* non-crystalline InGaZnO4 formed by cooling at 3 kelvin per picosecond, Ga atom (with a share of the trapped electrons; neighbours O at 1.88, 1.93 and 1.94 Å; nearest metal Zn at 2.40 Å; 1.53 Å from the defect) at an O vacancy holding one H (charge -1; as H on metal; the missing O was bonded to 2 In and 1 Zn; nearest metals Zn at 1.4 Å, Ga at 1.5 Å, In at 2.4 Å, Zn at 2.9 Å and Zn at 3.5 Å): r²SCAN (remark: a learned potential made the glass; metals trap two of the electrons, and in HSE06 such forms are almost never as stable as charge +1) gain of s electrons in the atom's sphere (relative to the same atom without the defect) 0.12